Calculated properties

Task: estimate the r²SCAN result for an O atom (bonded to 2 In, 1 Ga and 1 Zn; 3.17 Å from the defect) (the lower in shift of 2 such) at an O vacancy (charge +2; the missing O was bonded to 2 Ga and 1 Zn; nearest metals Zn at 2.3 Å, Ga at 2.5 Å, Ga at 2.7 Å, In at 3.3 Å and Ga at 3.8 Å) in low-density a-InGaZnO₄ model with ρ = 5.24 g·cm⁻³ (remark: not checked against measurements; a learned potential made the glass; includes a lasting rearrangement of the glass; without the cell's charged background, about 0.2 eV higher per unit of positive charge; with the core hole its sign may differ).
Answer: initial-state O 1s binding-energy shift (relative to its element's mean in the defect-free film) 0.23 eV and initial-state O 1s binding-energy shift (relative to the same atom without the defect) 0.22 eV